DFT results

bare amorphous HfO2 surface, tetrakis(dimethylamido)hafnium adsorbed on a full inhibitor layer of (dimethylamino)trimethylsilane (bound by SiMe3(NMe2) → SiC3H9* + C2H6N*; 0.8 per nm²), 1.19 nm² surface unit cell by r²SCAN+rVV10 (remark: one patch of a glass that a learned potential made) -> d_min(N_molecule–Hf_surface) 2.37 Å, d_min(Hf_molecule–O_surface) 2.21 Å, z(Hf, precursor) − z(top heavy atom, undisturbed layer) -1.4 Å, adsorbate net charge from Bader analysis 0.11 e